Computed values

formula & system & method & remark & result \\
\hline
β-Si$_{3}$N$_{4}$(0001) surface terminated with 6.0 NH$_{2}$ and 6.0 NH per nm² & band of the antisymmetric N-H stretch of weakly hydrogen-bonded NH2 bonded to Si (one mode per cell) at the reacting site after the step N-HfCl3* + N2H4 → N-HfCl2(NHNH2)* + HCl (earlier: HfCl4 binds at N-H and loses Cl as HCl), 1.5 nm² surface cell & rev-vdW-DF2 & such values missed their lab check in r2SCAN+rVV10; the product may have lower forms & harmonic wavenumber 3489 cm-1 \\
cassiterite (SnO$_{2}$) & N incorporated on the O sublattice paired with Zn incorporated on the Sn sublattice, charge +3, C1 symmetry, local vibrational mode: the highest of 3 & r2SCAN & - & share of the mode's kinetic energy (on the defect's N) 0.52; share of the mode's kinetic energy (on an O 1.26 Å from the defect's N) 0.31; share of the mode's kinetic energy (on an O 1.27 Å from the defect's N) 0.17; angle of the motion from the c axis (for the defect's N) 44 degrees \\
HfO$_{2}$ (amorphous, 6.7 surface OH per nm²) & surface O atom (bonded to H and Hf, and to Si of the adsorbate; donating an H bond to Cl; 0.1 Å below the adsorbate-free surface's top heavy atom; one of 2 alike) beside intact adsorbed Si2Cl6, surface concentration Γ = 0.84 nm⁻² & r²SCAN on r²SCAN+rVV10 geometries & one small patch, and a learned potential made the glass; at best metastable, as a reacted form is lower & Bader charge of O (ground state) -1.43 e; Bader charge of O (with the core hole, counting its charge) -0.89 e; range of the initial-state O 1s shifts over the like atoms (highest less lowest) 0.27 eV \\
the reaction WF6(g) + 6 Zn(C2H5)2(g) → W(s) + 6 Zn(C2H5)F(g) + 6 C2H4(g) + 3 H2(g) & - & rev-vdW-DF2 & this method missed its lab check, putting depositions too far uphill & electronic reaction energy 5.00 eV; reaction free energy with each gas at 1 bar (200 °C) -1.22 eV; reaction free energy with each gas at 1 bar (300 °C) -2.34 eV; reaction free energy with each gas at 1 bar (400 °C) -3.44 eV \\